Q: What does DFT-r2SCAN give for NaFeN [#131]?
A: The magnetization M is 0.00 μB/atom.

Q: What does DFT-r2SCAN give for Sm₂Mo₂C₃ [#12] (remark: 4f moments left out)?
A: The magnetization M is 0.00 μB/atom.

Q: What does r²SCAN+rVV10 give for cesium hexabromotantalate(V) [#216]?
A: The magnetization M is 0.00 μB/atom.

Q: What does r²SCANh give for CsLu3O5 [Pnma]?
A: The magnetization M is 0.00 μB/atom.

Q: What does DFT-r2SCAN give for AlGe₂As₃ [#160]?
A: The magnetization M is 0.00 μB/atom.

Q: What does DFT-PBE give for RhPt₄Ga₂Si [#55]?
A: The magnetization M is 0.00 μB/atom.

Task: estimate the DFT-PBE result for Ti3Te4 [C2/m].
Answer: magnetization M 0.00 μB/atom

Q: What does r²SCAN+rVV10 give for Cu₅Ta₂S₈ [#119]?
A: The magnetization M is 0.00 μB/atom.

Task: estimate the r²SCAN+rVV10 result for CsIn₃As₂Te₂ [#119].
Answer: magnetization M 0.00 μB/atom

Task: estimate the DFT-r2SCAN result for lithium tetrachlorocuprate [#12].
Answer: magnetization M 0.00 μB/atom

Q: What does r²SCAN+D4 give for ZrH₂B₂O₄ [#115]?
A: The magnetization M is 0.00 μB/atom.

Q: What does DFT-r2SCAN give for TaNi2 [I4/mmm]?
A: The magnetization M is 0.00 μB/atom.

Task: estimate the DFT-r2SCAN result for CaCdSi₂O₆ [#15].
Answer: magnetization M 0.00 μB/atom

Task: estimate the DFT-PBE result for lithium calcium germanate [#31].
Answer: magnetization M 0.00 μB/atom

Q: What does r²SCAN+rVV10 give for PbTh₂O₅ [#12]?
A: The magnetization M is 0.00 μB/atom.

Task: estimate the DFT-HSE06 result for ordered Mg₀.₇₅Cd₀.₂₅S [#186].
Answer: magnetization M 0.00 μB/atom